DFT results

## PuIr2Si2 (space group P4/nmm), +0.75% uniaxial strain along [110]
DFT-PBEsol results
remark: not the ground state
a: 4.099 Å
c: 9.815 Å
density: 13.79 g/cm3
average nearest-neighbour interatomic distance: 2.531 Å
shortest Si nearest-neighbour distance: 2.366 Å
longest center-to-vertex distance in the Si coordination polyhedron: 2.416 Å

## AgCu7 (space group No. 187), at 12 GPa
DFT (r2SCAN) results
a: 4.016 Å
c: 7.143 Å
density: 9.198 g/cm3
average nearest-neighbour interatomic distance: 2.310 Å
shortest Ag nearest-neighbour distance: 2.319 Å
longest center-to-vertex distance in the Ag coordination polyhedron: 2.630 Å

## Hg2Zn3Se4Te (space group R3m)
hybrid DFT (HSE06) results
a: 4.226 Å
c: 51.99 Å
density: 6.447 g/cm3
average nearest-neighbour interatomic distance: 2.550 Å
shortest Hg nearest-neighbour distance: 2.641 Å
longest center-to-vertex distance in the Hg coordination polyhedron: 2.659 Å

## C6H11NO5 (space group No. 1)
r²SCAN+D3(BJ) results
a: 5.390 Å
b lattice parameter: 5.789 Å
c: 6.504 Å
density: 1.616 g/cm3
average nearest-neighbour interatomic distance: 1.078 Å